First-principles data

crystal & case & method & remark & initial-state chemical shift of the Ga 1s binding energy from its mean in the defect-free film [eV] & Ga 1s binding energy shift in the initial-state approximation, relative to the same atom without the defect [eV] \\
\hline
amorphous ternary oxide containing gallium and zinc in a mole ratio of 5 to 1 & Ga atom (with a share of the trapped electrons; neighbours O at 1.83, 1.90 and 1.95 Å; nearest metal Ga at 2.43 Å; 3.82 Å from the defect) at interstitial H (charge -1; as a hydroxyl; nearest metals Ga at 2.4 Å, Ga at 2.5 Å, Ga at 2.8 Å, Ga at 3.0 Å and Ga at 3.2 Å) & r2SCAN & not checked against measurements; a learned potential made the glass; metals trap two of the electrons; includes a lasting rearrangement of the glass; without the cell's charged background, about 0.2 eV higher per unit of positive charge; with the core hole its sign may differ & -0.64 & -0.30 \\
amorphous ternary oxide containing gallium and zinc in a mole ratio of 1 to 1 & Ga atom (bonded to 4 O; 3.37 Å from the defect) at interstitial H (charge +1; as a hydroxyl; nearest metals Ga at 2.3 Å, Ga at 2.3 Å, Zn at 2.4 Å, Ga at 2.7 Å and Zn at 3.0 Å) & r2SCAN & not checked against measurements; a learned potential made the glass; includes a lasting rearrangement of the glass; without the cell's charged background, about 0.2 eV higher per unit of positive charge; with the core hole its sign may differ & 0.13 & 0.03 \\
Ga2O3 (amorphous) & Ga atom (bonded to 5 O; 3.98 Å from the defect) at interstitial H (charge -1; as H on metal; nearest metals Ga at 1.6 Å, Ga at 1.8 Å, Ga at 3.3 Å, Ga at 3.3 Å and Ga at 3.4 Å) & r2SCAN & not checked against measurements; a learned potential made the glass; usually not the lowest form at this charge; without the cell's charged background, about 0.2 eV higher per unit of positive charge; with the core hole its sign may differ & 0.09 & 0.00 \\
a-InGaZnO (In:Ga:Zn = 2:3:1) & Ga atom (bonded to 5 O; 3.91 Å from the defect) (the higher in shift of 2 such) at an O vacancy holding two H (charge +2; as one H on metal and a hydroxyl; the missing O was bonded to 1 In and 2 Ga; nearest metals Ga at 1.9 Å, In at 2.1 Å, Ga at 2.5 Å, In at 3.1 Å and Ga at 3.5 Å) & r2SCAN & not checked against measurements; a learned potential made the glass; without the cell's charged background, about 0.2 eV higher per unit of positive charge; with the core hole its sign may differ & -0.09 & -0.02 \\